Simulation summary

| formula | space group | case | method | remark | result |
|---|---|---|---|---|---|
| tetragonal AuCu<sub>4</sub> | I4/mmm | - | PBEsol | - | formation energy 0.01 eV per atom |
| trigonal TiCo<sub>2</sub>P<sub>2</sub> | P-3m1 | - | PBEsol | - | bulk modulus 192 GPa |
| tetragonal GeSi<sub>2</sub> | I-4m2 | - | HSE06 | - | calculated band gap 1.12 eV |
| rhombohedral Ga<sub>3</sub>NO<sub>3</sub> | R-3m | - | PBEsol | - | formation energy -1.51 eV per atom |
| Mg3Y | Pm-3m | - | PET-OMat-S (machine-learned potential) | - | lowest optical phonon at the zone centre (negative if imaginary) 157.0 cm⁻¹ |
| trigonal Ba<sub>2</sub>Au | P-3m1 | - | HISS+SOC | - | density of states within about 0.2 eV of the Fermi level 0.741 states/eV per atom; mean Fermi velocity 4.494 10⁵ m/s |
| rhombohedral Ge<sub>7</sub>Si<sub>5</sub>C<sub>2</sub> | R3m | - | r2SCAN | without LO-TO splitting | highest zone-center phonon 632 cm⁻¹ |
| monoclinic BaAs<sub>2</sub>N | C2/m | - | r2SCAN | - | lowest optical phonon at the zone centre (negative if imaginary) 59.13 cm⁻¹ |
| trigonal CrHfAs<sub>2</sub> | P-3m1 | -1% biaxial strain in the (0001) plane | r2SCAN | - | magnetic moment 0.00 μB per atom |
| rhombohedral CdScAsS | R3m | - | r²SCAN-L | - | hole mass (harmonic mean over directions) 1.729 m_e |
| Sb2Se2BrCl | Cm | - | r²SCAN+D3(BJ)-ATM | - | formation energy -0.57 eV per atom |
| orthorhombic IrAsTe | Pmn2<sub>1</sub> | +1% biaxial strain in the (100) plane | PBEsol | - | energy relative to the unstrained cell 3.262 meV/atom; mean in-plane stress, positive in tension 2.463 GPa |